{"compound": "tetragonal InGa2P3", "space_group": "I-4m2, No. 119", "system": "biaxial ε∥ = -1.2%, (001) plane", "method": "DFT-r2SCAN", "cell volume per atom [Å3/atom]": 22}
{"compound": "orthorhombic Nb2Mo4CuPt", "space_group": "Pmmm, No. 47", "method": "DFT-PBEsol", "cell volume per atom [Å3/atom]": 15}
{"compound": "Sb3GaN2As2", "space_group": "Cmm2", "method": "DFT-PBEsol", "cell volume per atom [Å3/atom]": 21}
{"compound": "GaTaO4", "space_group": "I41md", "method": "DFT-r2SCAN", "cell volume per atom [Å3/atom]": 11}
{"compound": "monoclinic GaAl6P3As4", "space_group": "C2/m, No. 12", "method": "DFT-r2SCAN", "cell volume per atom [Å3/atom]": 17}
{"compound": "CaPd2Pb", "space_group": "Immm", "method": "MACE-MPA-0 (machine-learned potential)", "cell volume per atom [Å3/atom]": 21}
{"compound": "orthorhombic BeZn3S2TeSe", "space_group": "Amm2, No. 38", "method": "PBEsol+U", "cell volume per atom [Å3/atom]": 20}
{"compound": "trigonal HfSnS2Se2", "space_group": "P-3m1, No. 164", "method": "PET-MAD-S 1.6+D3(BJ) (machine-learned potential)", "cell volume per atom [Å3/atom]": 24}
{"compound": "Ga3P2Sb", "space_group": "Cm", "method": "HSE12", "cell volume per atom [Å3/atom]": 23}
{"compound": "cubic Tl2MoCl6", "space_group": "Fm-3m, No. 225", "method": "DFT-PBEsol", "cell volume per atom [Å3/atom]": 25}
{"compound": "CuIn3Sb2Te2", "space_group": "P-4m2", "method": "BEEF-vdW", "cell volume per atom [Å3/atom]": 35}
{"compound": "monoclinic Ag2Ga2GeO6", "space_group": "C2/m, No. 12", "system": "P = 12 GPa", "method": "DFT-PBEsol", "cell volume per atom [Å3/atom]": 11}
{"compound": "trigonal TaW2MoP4", "space_group": "P3m1, No. 156", "method": "SCAN", "cell volume per atom [Å3/atom]": 15}
{"compound": "1T-chromium diselenide", "method": "r2SCAN+rVV10", "cell volume per atom [Å3/atom]": 20}
{"compound": "tetragonal ZrTi2Ag", "space_group": "P4/mmm, No. 123", "method": "EAM (force field)", "cell volume per atom [Å3/atom]": 19}
{"compound": "orthorhombic Ge2C3", "space_group": "Imma, No. 74", "method": "PET-OMAD-S (machine-learned potential)", "cell volume per atom [Å3/atom]": 12}